Computed values

crystal	symmetry	case	method	remark	result
Rb$_{2}$AgRhH$_{6}$	P$\bar{3}$m1	-	WC	-	lowest zone-center optical phonon frequency (negative if imaginary) 15.67 cm-1
Pd$_{4}$Ga	Cmmm	-	PET-OMat-S (machine-learned potential)	-	arithmetic mean of the Voigt and Reuss shear moduli 40.05 GPa; E$_{VRH}$ 109.7 GPa; VRH Poisson's ratio 0.369; isotropic aggregate V$_{P}$ 4.377 km/s; polycrystalline shear wave velocity 1.992 km/s; Θ$_{D}$ (elastic) 263.7 K
Sn$_{3}$InO	Pm$\bar{3}$m	(001) biaxial strain, ε = -2%	HSE06	-	density of states within about 0.2 eV of the Fermi energy 0.400 states/eV per atom; direction-averaged in-plane stress σ$_{ip}$ (positive for tension) -2.594 GPa
BePbN$_{2}$	I$\bar{4}$2d	-	r²SCAN	-	m$_{e}$* 0.10 mₑ
GaIn4As3N2	Imm2	-	r²SCAN	-	ρ 6.096 g/cm³; ⟨d$_{NN}$⟩ 2.245 Å; a 3.930 Å; cell parameter along the b axis 19.58 Å; cell length c 5.533 Å; mean interatomic distance between nitrogen and its 4 nearest neighbouring atoms 2.174 Å
Ga$_{7}$NP$_{3}$As$_{3}$	R3m	-	LDA	doubtful: it includes the strain energy of another functional's geometry	formation energy -0.29 eV/atom
ordered Ti$_{0.5}$Hf$_{0.5}$	Pmma	-	r²SCAN	doubtful: it relaxed to a cell whose proportions differ from the given one's by over 8%	V/N 19.8 Å^3/atom
MoAs2	C2/m	+1.5% uniaxial strain along [001]	r²SCAN+D3(BJ)	-	density of states within about 0.2 eV of the Fermi energy 0.281 states/eV per atom; total energy per atom referenced to zero strain 2.592 meV atom⁻¹; uniaxial normal stress (compression negative) 3.485 GPa
La2YScO6	R3	-	r²SCAN	-	static dielectric constant 20.9
Fe$_{2}$AlB$_{2}$	Cmmm	-	HSE06	-	formation energy -0.15 eV/atom
ordered Ba$_{0.5}$Ca$_{0.5}$WO$_{4}$	I$\bar{4}$m2	using the BaSrW$_{2}$O$_{8}$ cell parameters	HSE06	-	lowest zone-center optical phonon frequency (negative if imaginary) -58.07 cm-1
Sc$_{2}$RuCo	Fm$\bar{3}$m	-	PET-OMAD-S (machine-learned potential)	-	compression modulus 133 GPa